| crystal | space group | system | method | result |
|---|---|---|---|---|
| CaPtSi3 | I4mm, No. 107 | - | DFT-r2SCAN | Ca-projected mean phonon frequency 163 cm^-1; Pt-projected mean phonon frequency 119 cm^-1; Si-projected mean phonon frequency 270 cm^-1 |
| Br2Sr | Pnma, No. 62 | at T = 300 K | r2SCAN+rVV10 | κ_lat (a axis) 1.4 W m-1 K-1; b-direction phonon thermal conductivity kph 1.7 W m-1 K-1; lattice part of the thermal conductivity along c 1.6 W m-1 K-1 |
| HRbS | P21/m, No. 11 | conduction electrons | HSE06 + SOC | Seebeck coefficient at 300 K and a carrier concentration of 1e+18 cm⁻³ -373 uV/K; Seebeck coefficient at 300 K and a carrier concentration of 1e+19 cm⁻³ -185 uV/K; Seebeck coefficient at 300 K and a carrier concentration of 1e+20 cm⁻³ -55 uV/K |
| Gd4S12Si3 | R3c, No. 161 | at T = 300 K | DFT-r2SCAN | cutoff frequency for 50% of the phonon heat transport 38 cm^-1; cutoff frequency for 90% of the phonon heat transport 118 cm^-1 |
| S3Sb4Se3 | P21/m, No. 11 | - | r2SCAN and r2SCAN+rVV10 | high-frequency relative permittivity 12.3; ionic dielectric constant 49.4; real part of the refractive index 3.51; double refraction 0.889; optical reflectivity at photon energies below Eg 0.310; electronic polarizability 49.9 Å³ per formula unit |
| Cu3ScS3 | R-3 | - | DFT-r2SCAN | rms atomic displacement of copper per Cartesian direction at 0 K 0.053 angstrom; rms atomic displacement of scandium per Cartesian direction at 0 K 0.049 angstrom; rms atomic displacement of sulfur per Cartesian direction at 0 K 0.049 angstrom |
| SnIrS | P21/c | - | DFT-r2SCAN | Sn-projected mean phonon frequency 159 cm^-1; Ir-projected mean phonon frequency 135 cm^-1; S-projected mean phonon frequency 280 cm^-1 |
| Cl5PbTl3 | P41, No. 76 | - | r2SCAN+rVV10 and r2SCAN | energy harvesting figure of merit in the optimum orientation 0.26 GPa |